When a neutral Fe vacancy (V_Fe) in FeK2O6I (#225) (40-atom cell, from the pure elements) is calculated with r²SCAN (remark: not the ground state), the defect formation enthalpy ΔH_f is 6.98 eV. We ran r²SCAN+SOC on a neutral Ga vacancy (V_Ga) (10-fold site) in Ga4Mg7 (#187) (33-atom cell, Mg-rich) (remark: doubtful: it includes the strain energy of another functional's geometry) and found that its defect formation enthalpy ΔH_f is 0.60 eV. We ran r²SCAN on a neutral Ge-on-Pd antisite in Zr2PdGe2 (P4/mbm) (30-atom cell, from the pure elements) and found that its defect formation enthalpy ΔH_f is 2.16 eV. We ran r²SCAN on a neutral In vacancy (site 2 of 2) in YSc4In3N8 (P2/m) (32-atom cell, from the pure elements) and found that its defect formation enthalpy ΔH_f is 5.66 eV. We ran MACE-MPA-0 (machine-learned potential) on a neutral Cu vacancy (site 1 of 3) in AgCu5 (P4/mmm) (54-atom cell, Ag-rich) and found that its defect formation enthalpy ΔH_f is 1.08 eV. When neutral interstitial Zn (Zn_i) in Zn2CdMgSe4 (#156) (32-atom cell, from the pure elements) is calculated with GGA-PBEsol, the defect formation enthalpy ΔH_f is 1.90 eV. When a neutral Pt-on-Fe antisite (Pt_Fe) (next to 5 Ni and 7 Pt) in Ni4PdPt4Fe3 (#6) (24-atom cell, from the pure elements) is calculated with GGA-PBEsol, the defect formation enthalpy ΔH_f is 0.45 eV. We ran HSE on a neutral Se vacancy (site 1 of 2) in ScSe (P63/mmc) (32-atom cell, Sc-rich) (remark: doubtful: it includes the strain energy of another functional's geometry) and found that its defect formation enthalpy ΔH_f is 0.61 eV.